1. single gas-phase pair of neutral Sc and Mn atoms, lowest electronic state found, spin-unrestricted: scalar-relativistic Hartree-Fock (remark: unlike r2SCAN's) number of unpaired electrons (nα − nβ) at r = 1.1 Å 2, number of unpaired electrons (nα − nβ) at r = 1.2 Å 2, number of unpaired electrons (nα − nβ) at r = 1.5 Å 4, number of unpaired electrons (nα − nβ) at r = 1.6 Å 4, number of unpaired electrons (nα − nβ) at r = 1.8 Å 4, number of unpaired electrons (nα − nβ) at r = 2 Å 4
2. an isolated pair of neutral Co and Sb atoms, lowest electronic state found, spin-unrestricted: scalar-relativistic ωB97M-V (remark: unlike r2SCAN's) number of unpaired electrons (nα − nβ) at r = 1.4 Å 4, number of unpaired electrons (nα − nβ) at r = 1.5 Å 4, number of unpaired electrons (nα − nβ) at r = 2.2 Å 2